compound; symmetry; method; remark; result
orthorhombic Ca1 Fe1 O1 Se1; Pnma; r2SCAN; -; min. optical phonon freq. (Γ point) 51 1/cm
rhombohedral La4 Te3 Zn1; R-3m; r2SCAN, for the best-conducting or the mean polarisation; above a zero of ε1 at 2.04 eV that is too damped to count; energy ħω_pl of the lowest plasma resonance (highest-conductivity or mean polarisation) 13.12 eV
tetragonal Be1 Cd1 Se2; I-42d; an optimally tuned hybrid with spin-orbit coupling; -; calculated energy band gap 3.2 eV
hexagonal Ba1 Ce1 N2; P6_3/mmc; r2SCAN; -; formation energy from the elements -1.3 eV atom⁻¹